Computed values

RhAl (CsCl prototype), Σ5 (310)[001] symmetric tilt GB, Mn on Al site, one solute atom per 0.84 nm² | r²SCAN (remark: not checked against measurements) | energy of the solute at its most stable segregation site minus that on a substitutional site in bulk RhAl: -0.07 eV
S on the Al site at the coincidence interface between RhAl(110) and O-terminated α-quartz SiO2(0001), substituting on the most compressed Al site, one solute atom per 1.25 nm², matched at 10:6 surface cells, rotated by 0°, SiO2 strained by 0.9% and -1.1% | r²SCAN (remark: not checked against measurements; an idealized interface, with no sites tried inside the SiO2; the partner has distorted; a lower structure may exist; the solute relaxes over 1 Å off that site) | impurity segregation energy with respect to a substitutional lattice site in bulk RhAl (negative if bound): -0.59 eV